First-principles data

Within optB88-vdW, C18H14N2O2Te2 (P21/c, #14) (remark: doubtful: it includes the strain energy of another functional's geometry) is found to have a formation energy from the elements of 0.0 eV atom⁻¹.
Within PBEsol, Hg2SnPb2S5 (R3m, #160) is found to have a formation energy from the elements of -0.3 eV atom⁻¹.
Within OFR2, Hg4Mg3Se7 (R3m, #160) (R3m configuration, 14% heteroatomic pairs) (remark: doubtful: it includes the strain energy of another functional's geometry) is found to have a formation energy from the elements of -0.7 eV atom⁻¹.
Within PBEsol, CsNaTlPO4 (I-4) is found to have a formation energy from the elements of -1.9 eV atom⁻¹.
TiN (titanium nitride) (P-6m2, #187) was studied in PBEsol, where its formation energy from the elements equals -1.6 eV atom⁻¹. As measured, TiN (face-centred cubic, Fm-3m) has a formation enthalpy of -80.5 kcal/mol.
Within PBEsol, Al3InO6 (C2/m, #12) is found to have a formation energy from the elements of -2.7 eV atom⁻¹.
MoW2ZrSi4 (C2/m, #12) was studied in MACE-MPA-0 (machine-learned potential) (remark: doubtful: it relaxed to a cell whose proportions differ from the given one's by over 8%), where its formation energy from the elements equals -0.1 eV atom⁻¹.
Within HSE06, PtHf4Se6Te4 (P3m1, #156) (remark: doubtful: it includes the strain energy of another functional's geometry) is found to have a formation energy from the elements of -1.2 eV atom⁻¹.
Within PBEsol, Ga5Sc4Ba (P4/mmm, #123) is found to have a formation energy from the elements of -0.6 eV atom⁻¹.
AlB2N2Sb (Imm2, #44) was studied in r2SCAN, where its formation energy from the elements equals -0.4 eV atom⁻¹.
Within MACE-MPA-0 (machine-learned potential), IrS2 (iridium disulfide) (P42/mnm, #136) is found to have a formation energy from the elements of -0.2 eV atom⁻¹. In the lab, IrS2 (orthorhombic, Pnma) shows a formation enthalpy of -133.1 kJ/mol (298 K).
PtCd2O4 (Cmmm, #65) was studied in PBEsol, where its formation energy from the elements equals -0.9 eV atom⁻¹.